HfZrAu2Ga2 (P-6m2) by DFT-r2SCAN => nearest-neighbour Au–Ga distance 2.56 Å, nearest-neighbour Hf–Au distance 2.87 Å, nearest-neighbour Zr–Ga distance 2.88 Å
Hf₂ZrCu₆ (P6/mmm) by DFT-r2SCAN => Cu–Cu nearest-neighbor distance 2.43 Å, nearest-neighbour Hf–Cu distance 2.83 Å, nearest-neighbour Zr–Cu distance 2.85 Å
LaCe₃Pm₂N₆ (C2/m) by DFT-r2SCAN => nearest-neighbour Ce–N distance 2.48 Å, nearest-neighbour Pm–N distance 2.57 Å, nearest-neighbour La–N distance 2.63 Å
C₁₄H₁₈F₄I₂N₂S₂ (P1̄) by r2SCAN+rVV10 => nearest-neighbour H–N distance 1.02 Å, nearest-neighbour C–H distance 1.09 Å, nearest-neighbour C–F distance 1.34 Å, C–C nearest-neighbor distance 1.38 Å, nearest-neighbour C–S distance 1.81 Å, nearest-neighbour C–I distance 2.12 Å
CsNiAsF6 (C2) by r2SCAN+U => nearest-neighbour As–F distance 1.85 Å, nearest-neighbour Ni–F distance 1.94 Å, nearest-neighbour Cs–F distance 2.96 Å
Sr₂UF₈ (C2/m) by r2SCAN+U => nearest-neighbour U–F distance 2.19 Å, nearest-neighbour Sr–F distance 2.40 Å
NbCu₃Zn₂ (P4/mmm) by DFT-r2SCAN => nearest-neighbour Cu–Zn distance 2.52 Å, nearest-neighbour Nb–Cu distance 2.75 Å
C9H16O5 (P21) by r2SCAN+rVV10 => nearest-neighbour H–O distance 0.98 Å, nearest-neighbour C–H distance 1.09 Å, nearest-neighbour C–O distance 1.41 Å
KMo₂SbO₈ (P1̄) by DFT-r2SCAN => nearest-neighbour Mo–O distance 1.71 Å, nearest-neighbour Sb–O distance 2.00 Å, nearest-neighbour K–O distance 2.70 Å
Mg₃(TeO₃)₂Br₂ (C2/m) by r2SCAN+rVV10 => nearest-neighbour Te–O distance 1.86 Å, nearest-neighbour Mg–O distance 1.99 Å, nearest-neighbour Mg–Br distance 2.67 Å
BaAgPuO₅ (C2/c) by DFT-r2SCAN => nearest-neighbour Pu–O distance 1.87 Å, nearest-neighbour Ag–O distance 2.16 Å, nearest-neighbour Ba–O distance 2.66 Å
LaCeCu₂Ge₂ (P3̄m1) by DFT-r2SCAN => nearest-neighbour Cu–Ge distance 2.47 Å, nearest-neighbour Ce–Cu distance 3.17 Å, nearest-neighbour La–Ge distance 3.23 Å
Sc₃PtGa₂AlGe₂ (Amm2) by DFT-r2SCAN => nearest-neighbour Pt–Al distance 2.54 Å, nearest-neighbour Al–Ge distance 2.58 Å, nearest-neighbour Ga–Ge distance 2.59 Å, nearest-neighbour Sc–Pt distance 2.78 Å
Y₂MgCu₄Ga₃ (P4̄m2) by DFT-r2SCAN => nearest-neighbour Cu–Ga distance 2.36 Å, nearest-neighbour Mg–Cu distance 2.54 Å, nearest-neighbour Y–Ga distance 3.12 Å
Ac₃Mg₂VO₉ (P3̄m1) by DFT-r2SCAN => nearest-neighbour V–O distance 1.87 Å, nearest-neighbour Mg–O distance 1.99 Å, nearest-neighbour Ac–O distance 2.65 Å
Y₂CoIr₃Ga₄ (P4̄m2) by DFT-r2SCAN => nearest-neighbour Co–Ga distance 2.42 Å, nearest-neighbour Ir–Ga distance 2.42 Å, nearest-neighbour Y–Ga distance 3.15 Å
BiMg₃₀FeO₃₂ (P4/mmm) by r2SCAN+U => nearest-neighbour Mg–O distance 1.98 Å, nearest-neighbour Fe–O distance 2.24 Å, nearest-neighbour Bi–O distance 2.26 Å
Sr4Bi11 (P-1) by r2SCAN+rVV10 => Bi–Bi nearest-neighbor distance 3.22 Å, nearest-neighbour Sr–Bi distance 3.44 Å
RbSiH₃ (P2₁/m) by DFT-r2SCAN => nearest-neighbour Si–H distance 1.53 Å, nearest-neighbour Rb–H distance 2.95 Å
Na₂FeO₃ (P1̄) by r2SCAN+U => nearest-neighbour Fe–O distance 1.84 Å, nearest-neighbour Na–O distance 2.20 Å
Ca₂IrAuN (P4/mmm) by DFT-r2SCAN => nearest-neighbour Ir–N distance 1.88 Å, nearest-neighbour Ca–N distance 2.52 Å, nearest-neighbour Ca–Au distance 3.14 Å
NaTl4In3Br8 (R-3m) by r2SCAN+rVV10 => nearest-neighbour Na–Br distance 3.09 Å, nearest-neighbour In–Br distance 3.24 Å, nearest-neighbour Tl–Br distance 3.27 Å
La₂Ni₃AgGe₄ (P4̄m2) by DFT-r2SCAN => nearest-neighbour Ni–Ge distance 2.40 Å, nearest-neighbour Ag–Ge distance 2.56 Å, nearest-neighbour La–Ge distance 3.21 Å
C₁₃H₉BrOS (P2₁) by r2SCAN+rVV10 => nearest-neighbour C–H distance 1.08 Å, nearest-neighbour C–O distance 1.24 Å, C–C nearest-neighbor distance 1.35 Å, nearest-neighbour C–S distance 1.70 Å, nearest-neighbour C–Br distance 1.90 Å
La₆Cu₂Sn₇ (C2/m) by DFT-r2SCAN => nearest-neighbour Cu–Sn distance 2.68 Å, Sn–Sn nearest-neighbor distance 2.96 Å, nearest-neighbour La–Sn distance 3.29 Å
Ba₂Zn₃In₄Ge (P4̄m2) by DFT-r2SCAN => nearest-neighbour Zn–In distance 2.71 Å, nearest-neighbour In–Ge distance 2.80 Å, nearest-neighbour Ba–In distance 3.59 Å
SrCuIn₅ (P4/mmm) by DFT-r2SCAN => nearest-neighbour Cu–In distance 2.81 Å, In–In nearest-neighbor distance 2.97 Å, nearest-neighbour Sr–In distance 3.35 Å
Ba₄SrAu₅ (P4/mmm) by DFT-r2SCAN => nearest-neighbour Sr–Au distance 3.31 Å, nearest-neighbour Ba–Au distance 3.44 Å
BaPt2Ga2 (P4/nmm) by DFT-r2SCAN => nearest-neighbour Pt–Ga distance 2.57 Å, nearest-neighbour Ba–Pt distance 3.41 Å
FrMg₄P₃ (P4/mmm) by r2SCAN+rVV10 => nearest-neighbour Mg–P distance 2.51 Å, nearest-neighbour Fr–P distance 3.92 Å
CrZn₂Al (P4/mmm) by DFT-r2SCAN => nearest-neighbour Cr–Zn distance 2.70 Å, nearest-neighbour Zn–Al distance 2.70 Å
YbNp(PO₄)₂ (C2) by DFT-r2SCAN => nearest-neighbour P–O distance 1.53 Å, nearest-neighbour Yb–O distance 2.33 Å, nearest-neighbour Np–O distance 2.42 Å